Simulation summary

HSE gives EuB$_{2}$O$_{4}$ in Pccn (remark: the magnetic order is undecided) a maximum local magnetic moment of 6.75 Bohr magnetons, a magnetization of 1.01 T and a magnetic energy difference ΔE = E$_{other}$ − E$_{FM}$ (lowest-energy other order) of 0.0 meV per magnetic atom.
r²SCAN gives Sc$_{8}$C$_{4}$N in R$\bar{3}$m a maximum local magnetic moment of 0.05 Bohr magnetons, a magnetization of 0.06 T and a Fermi-level spin polarization magnitude of 51 %.